Simulation summary

Crystal; System; Method; Remark; Energy of the most strongly bound state found (relative to the separated reactants) [eV]; Reaction energy (from the most strongly bound state found to the separated products) [eV]
(01-12) InF3 surface; ligand transfer F* + SiBr4 → Br* + SiFBr3, which hands Br to a top In atom (originally bonded to 6 F), 1.17 nm² cell; RPBE//r²SCAN+rVV10; not checked against measurements; -0.42; -0.41
HfF4(100) carrying one additional HfF4 formula unit; ligand transfer F* + BCl3 → Cl* + BFCl2, which hands Cl to the added Hf atom (originally bonded to 6 F), 1.52 nm² cell; HSE06-D3(BJ)//r²SCAN+rVV10; not checked against measurements; -1.12; 0.76